Computed values

CCSD(T)//ωB97X-D3(BJ) predicts that the oxidative addition reaction Pt(CH3)2(CO)2 + CH3OH → PtH(CH3O)(CH3)2(CO)2 in the gas phase (remark: the same calculation in ωB97M-V missed its lab check on activation energies; its basis overbinds saddles with such heavy atoms, so the barrier is probably too low) has an enthalpy barrier at 298 K with respect to the free reactants on the singlet potential energy surface of 265.2 kJ mol⁻¹.
HSE06-D3(BJ) on r2SCAN+rVV10 geometries gives one P atom on a free-standing trigonal prismatic (1H) WS2 monolayer with one top-plane S atom removed (remark: r2SCAN+rVV10 missed the one such barrier measured; bonds of the sheet break open; new bonds form within the sheet; a lower path may be missing; partly strain, at r2SCAN+rVV10's lattice constant) an energy at the translocation transition state referenced to the gas-phase atom of 1.65 eV and a ΔETS (permeation, pristine-sheet adatom reference) of 2.33 eV.
r2SCAN+rVV10 on r2SCAN geometries predicts that brittle cleavage parallel to the (001) crystallographic plane of NiGe (space group Pnma) (isostructural with MnP, b axis shortest and c longest, split between layers 1.00 Å apart to give two germanium-terminated surfaces) (remark: not checked against measurements) has an ideal work of separation to form two surfaces relaxed with (1×1) periodicity of 3.71 J m⁻², a rigid W_sep (both faces together, unrelaxed) of 3.95 J m⁻² and an ideal cleavage strength (rigid separation, estimated at the opening where the r2SCAN stress peaks) of 24.4 GPa.
rev-vdW-DF2 predicts that the band of the symmetric Ti-Cl stretch of Cl bonded to Ru and Ti (mixed with the Ru-Cl stretch of Cl bonded to Ru and Ti; one mode per cell) at the reacting site before the step TiCl3* → TiCl2* + Cl* (earlier: TiCl4 dissociates at its bond to Cl) on bare Ru(0001) (1.0 nm² cell) (remark: such values missed their lab check in r2SCAN+rVV10) has a harmonic vibrational wavenumber ν̃ of 303 cm^-1.
RPBE on r2SCAN+rVV10 geometries predicts that a shorted FeCAP made of (001)-oriented Pca21 Hf0.5Zr0.5O2 and W(110) electrodes (N = 8 cation planes, ordered alloy, bcc W strained to the film, abrupt monodomain model, polarization counted from cubic fluorite, pointing away from the bottom interface, one added O between cation planes 3 and 4 counted up from the bottom, one per 79 Å², neutral supercell) (remark: not checked against measurements) has a raw formation energy of an added O atom with respect to O2 at 0 K of 1.91 eV.
harmonic transition-state theory on rev-vdW-DF2 predicts that IrCl(CO)3* → Ir(CO)3* + Cl* on Ir(111) precovered with 3.9 C2H5/nm² (in-plane cell area 1.03 nm²) (remark: this method missed its lab check on clean surfaces' barriers; the layer rearranges into a higher form than its reference, and a lower one may exist; an adsorbed state may be short-lived; it may split as it lands; the saddle has no imaginary mode on a rigid slab; may be too fast, as any rise to the separated fragments isn't counted) has a decadic logarithm of the forward rate coefficient in s⁻¹ at 200 °C of 9.0, a decadic logarithm of the forward rate coefficient in s⁻¹ at 300 °C of 9.6 and a decadic logarithm of the forward rate coefficient in s⁻¹ at 400 °C of 10.0.
r²SCAN predicts that an O atom (neighbours Ga at 1.85 Å (which has 3 O), Zn at 1.93 Å (5 O), In at 2.07 Å (5 O); 2.33 Å from the defect) at an O vacancy (charge 0; the missing O was bonded to 1 In and 2 Ga; nearest metals Ga at 1.1 Å, Ga at 1.7 Å, In at 2.6 Å, In at 3.0 Å and Zn at 3.3 Å) in amorphous In-Ga-Zn oxide (In:Ga:Zn = 2:1:1) (remark: such values missed their lab check; a learned potential made the glass; the sign means little, as η is near 1) has a ¹⁷O quadrupole coupling C_Q (eQV_zz/h) of -2.26 MHz and a ηQ of 0.92.
r2SCAN on HSE06 geometries predicts that a Ga-for-Si substitution adjacent to a vanadium-for-Si substitution in 4H-SiC (space group P6_3mc) (4H polytype, charge -1, spin 1/2, on the hexagonal site of Si and the quasi-cubic site of Si, about Cs symmetry, nucleus: Ga with 4 C at 1.99 to 2.02 Å, part of the defect, 3.08 Å from the atom with the most spin) (remark: rough, as it's sensitive to the k-mesh; the isotropic part lacks core polarization; in a test radical the isotropic part was over 25% off the all-electron value) has an isotropic hyperfine parameter a(⁶⁹Ga) of 1.64 MHz and a b(⁶⁹Ga) (axial hf term, A∥ = a + 2b) of -2.54 MHz.
rev-vdW-DF2 gives the band of the Mo-Cl stretch of Cl bonded to Mo (mixed with the Hf-O stretch of O bonded to Hf and Mo; one mode per cell) at the reacting site before the step O-MoO2Cl* + H2O → O-MoO2(OH)* + HCl (earlier: MoO2Cl2 binds at O-H and loses Cl as HCl) on (-111) facet of monoclinic HfO2 hydroxylated to 2.3 terminal and 2.3 bridging OH sites per nm² (in-plane cell area of 1.3 nm²) (remark: not checked against measurements) an IR band intensity per simulation cell (electric field along the surface normal) of 3.4 km/mol.
optB86b-vdW on r2SCAN geometries predicts that Be migration by the vacancy mechanism in RuSi (space group Pm-3m) (on Ru's site, paired with a vacancy of Ru) (remark: the same calculation in r2SCAN missed its lab check; an upper bound) has an extrinsic diffusion activation energy (fixed vacancy concentration) of 2.94 eV.
ωB97X-D3(BJ) predicts that the reactant complex of the gas-phase abstraction Ti(CH3CH(CH3)O)4 + H → Ti(CH3CH(CH2)O)(CH3CH(CH3)O)3 + H2 (spin multiplicity 2) has a scissile C–H bond distance of 1.10 Å, a C-H MBO (bond broken on reaction) of 0.97, an internuclear distance R(H–H) of the bond created by the reaction of 2.98 Å and a bond order (Mayer) of the H-H bond created by the reaction of 0.00.
r²SCAN gives a Br interstitial in WC (space group P-6m2) (lowest-energy site, Br kicks out C and occupies its site, Br coordinated by 6 W and 9 C, host C displaced off-lattice) a QTAIM atomic charge q(Br) of -0.64 e and a bromine atomic volume V from Bader partitioning of 13.9 Å^3.
r²SCAN gives a free-standing [110] NW (diameter 0.77 nm) of Ru2Al3 (space group I4/mmm) (15 atoms/cell, cell formula Al9Ru6, 300 K, I ∥ wire axis) (remark: not checked against measurements) a conductance in the ballistic limit of 4.16 G₀, a ballistic conductance normalised to cross-sectional area of 0.692 ×10¹⁵ S/m², a ballistic conductance per unit area normalised by its bulk value of 1.35 and a σ/σ_bulk in the constant relaxation time approximation with τ = τ_bulk of 1.49.
r²SCAN gives an O atom (bonded to 3 Ga; 3.37 Å from the defect) at an O vacancy (charge 0; the missing O was bonded to 3 Ga; nearest metals Ga at 1.5 Å, Ga at 1.7 Å, Ga at 2.9 Å, Ga at 3.0 Å and Zn at 3.5 Å) in a-Ga-Zn-O (cation ratio Ga:Zn = 5:1) (remark: such values missed their lab check; a learned potential made the glass) a ¹⁷O quadrupole coupling C_Q (eQV_zz/h) of -3.28 MHz and a ηQ of 0.51.
LAK on r2SCAN geometries predicts that an In atom (bonded to 6 O at 2.10 to 2.36 Å) in amorphous In-Ga-Zn oxide (In:Ga:Zn = 1:3:6) (defect-free, quenched sample 8) (remark: such values missed their lab check, which had only other elements; a learned potential made the glass; the sign means little, as η is near 1) has a quadrupole coupling constant C_Q of ¹¹⁵In of -188 MHz.
HSE06 gives Ru on Ti's site in rutile TiO2 (space group P42/mnm) (charge +1, spin 3/2, about D2h symmetry) a summed spin population Σρ(O) of 0.88 electrons, a summed spin population Σρ(Ru) of 2.08 electrons and a summed spin population Σρ(Ti) of 0.04 electrons.
r2SCAN with semicore states gives a Zn atom (bonded to 4 O at 1.90 to 2.05 Å) in a-In-Zn-O (cation ratio In:Zn = 2:1) (pristine structure from quench run 5) (remark: such values missed their lab check; a learned potential made the glass) a ⁶⁷Zn quadrupole coupling constant (C_Q) of -12.7 MHz.
RPBE//rev-vdW-DF2 gives CHOH on Mo(321) with preadsorbed ethylbenzene (1.2 molecules/nm²) (1.67 nm² cell, PhEt: ethylbenzene) (remark: the same calculation in rev-vdW-DF2 missed its lab check on clean surfaces) a formation energy referenced to gas-phase CH4, H2O and H2 of 1.56 eV.
r2SCAN ΔSCF predicts that the O atom (of those within 4 Å) whose 1s level changes most at interstitial H (charge -1) in a-In-Zn-O (cation ratio In:Zn = 1:1) (remark: not checked against measurements; a learned potential made the glass; some sites may ionize in a larger cell; some sites aren't minima in HSE06; some sites include a lasting rearrangement of the glass; most sites probably have a lower form) has a 1-standard-deviation spread of the O 1s XPS chemical shift over 29 sites of 0.34 eV.
HSE06 on r2SCAN geometries predicts that In on Ge's site at the Lomer edge dislocation in Ge (space group Fd-3m) (Burgers vector 1/2⟨110⟩, line along ⟨110⟩, glide plane (001), core structure: 5/7 ring, one defect per 16.1 Å of line) (remark: the same calculation in r2SCAN missed its lab check in Si; an electronic state is unsure; the crystal between the cell's cores is strongly sheared) has a binding energy to the dislocation (positive = attractive) at a Fermi level 0.05 eV above the VBM of 1.20 eV and a binding energy to the dislocation (positive = attractive) at a Fermi level 0.14 eV above the VBM of 1.20 eV.
PBEsol gives diffusion of the interstitial O along the (114)[1-10] symmetric tilt grain boundary in C11b WSi2 (remark: not checked against measurements) a migration barrier along [1-10] of 1.79 eV, a migration barrier along [22-1] of 1.79 eV, a lowest-direction migration energy relative to bulk of 0.83 eV and a migration barrier in the easiest direction minus the bulk's, plus the segregation energy of -1.63 eV.
r2SCAN+rVV10 gives the reaction O-H* + O-Zn(OH)* → (O)2Zn* + H2O (condensation; following O-H* + ZnMe2 → O-ZnMe* + CH4 and then O-ZnMe* + H2O → O-Zn(OH)* + CH4; the grafted Zn is bonded to one O and two OH of the surface) on α-Al2O3(0001) hydroxylated to 15.3 bridging OH/nm² (in-plane supercell area of 1.37 nm²) (remark: not checked against measurements; the path ends above the lowest product, and the step's own rise may be far lower) a largest energy rise from any state to any later state along the reaction coordinate, including product desorption of 2.34 eV.
ωB97X-D3(BJ) gives the reactant complex of the gas-phase ligand exchange SiH3Br + AlH3 → SiH4 + AlH2Br (singlet) a S − S(separated reactants) at 298 K and 1 bar of -115.9 J/(mol K) and a total Hirshfeld charge of the reactant 1 fragment of 0.23 e.
RPBE//r2SCAN+rVV10 gives the etch step *AsH + HF(g) → F (on 1 In) + *AsH-H (HF splitting its H-F bond; once the site has reacted with 1 HF) on clean InAs(110) surface (simulation cell of 1.57 nm²) (remark: not checked against measurements) an energy change on adsorption of the intact reactant (negative if bound) of -0.67 eV.
PBE0-D3(BJ) on r2SCAN+rVV10 geometries gives the reaction In-O + NH3 → In-NH2 + H-O of one molecule with one In-O bond in In2O3 in non-crystalline form (for one 2.15 Å bond chosen as representative, with 5 O around the In under attack and 4 In around the leaving O, at 99°, 102° and 107° to the bond) (remark: a learned potential made the glass) a calculated HOMO–LUMO gap at Γ of the initial molecule-free cell of 2.91 eV and a calculated Eg (supercell, Γ, pre-reaction complex) of 2.60 eV.
LAK on r2SCAN geometries gives a Ga atom (bonded to 4 O; 3.68 Å from the defect) at interstitial H (charge -1; as H on metal; nearest metals Ga at 1.6 Å, Zn at 2.4 Å, Ga at 2.8 Å, Zn at 2.9 Å and Ga at 3.0 Å) in amorphous In-Ga-Zn oxide (In:Ga:Zn = 1:4:1) (remark: such values missed their lab check; a learned potential made the glass; usually not the lowest form at this charge) a gallium-71 quadrupolar coupling C_Q of 12.4 MHz.
r²SCAN gives an In atom (bonded to 4 O; 3.53 Å from the defect) at an O vacancy holding two H (charge +2; as one H on metal and a hydroxyl; the missing O was bonded to 1 In, 1 Ga and 2 Zn; nearest metals Ga at 1.9 Å, Zn at 2.0 Å, In at 2.6 Å, Ga at 3.3 Å and Zn at 3.5 Å) in amorphous 1:1:4 indium-gallium-zinc oxide (remark: not checked against measurements; a learned potential made the glass; the structure isn't a minimum in HSE06; without the cell's charged background, about 0.2 eV higher per unit of positive charge; with the core hole its sign may differ) an initial-state indium 1s core-electron binding energy minus its mean value in the film without defects of 0.42 eV and an initial-state chemical shift of the In 1s XPS binding energy from the same atom's defect-free value of -0.11 eV.
ωB97M-V/SMD//B3LYP-D4 predicts that the first transition state in the aqueous cleavage of the Sn-O bond of Sn(CH3)2(OH)-OSn(OH)2CH3 (a cluster model of a tin-oxo resist) by HF with H3O⁺ (3 further explicit waters, etchant at 1 mol/L, its parts already together, a path on which the metal first binds the new group; at this point: Sn-F forms and H transfer) has a Wiberg index of the scissile Sn–O bond to the leaving group of 0.40, a net atomic charge of the tin centre from intrinsic atomic orbitals of 1.73 e, an IAO partial charge of the leaving oxygen atom of -0.84 e and a WBI of the forming Sn–F bond of 0.07.
rev-vdW-DF2 + harmonic transition-state theory predicts that phosphorus diffusion from below toward the Rh(100) surface (1.7 P·nm⁻², most stable 2.15–4.3 Å subsurface site → most stable surface site) (remark: not checked against measurements; a host atom moved far off its site; the saddle leads to a state with a displaced host atom) has a log₁₀ k (T = 200 °C, k in s⁻¹) of 7.2, a log₁₀ k (T = 300 °C, k in s⁻¹) of 8.2 and a log₁₀ k (T = 400 °C, k in s⁻¹) of 8.9.
PBEsol gives single-layer CuInP2Se6 with the CuInP2S6 structure (biaxial strain ε = -1%, zero polar displacement, lattice fixed to that of the polar phase) (remark: not checked against measurements) an energy difference ΔE vs. the polar structure of 36.06 meV per 10-atom cell.
HSE06 on r2SCAN geometries predicts that Rh on Si's site at the perfect screw dislocation in Si (space group Fd-3m) (Burgers vector 1/2⟨110⟩, line along ⟨110⟩, core structure: glide set, reconstructed with a double period, one defect per 15.4 Å of line) (remark: the same calculation in r2SCAN missed its lab check) has a binding energy to the dislocation (positive = attractive) at a Fermi level 0.22 eV above the VBM of 0.49 eV and a binding energy to the dislocation (positive = attractive) at a Fermi level 0.95 eV above the VBM of 1.50 eV.
RPBE on rescaled r2SCAN geometries gives brittle cleavage parallel to the (101) crystallographic plane of NbAl3 (space group I4/mmm) (D0_22 structure, stepped cleavage in a 5.07 × 7.42 Å cell, γ = 73°) (remark: not checked against measurements; may be of another magnetic state) a relaxed work of separation W_sep for the lowest-energy structure found with r2SCAN (both surfaces combined) of 3.62 J m⁻².